r²SCAN run on SrCaPt3Zn (space group R3m), -0.75% [1-100] uniaxial strain finished: mean transverse strain = 0.213 %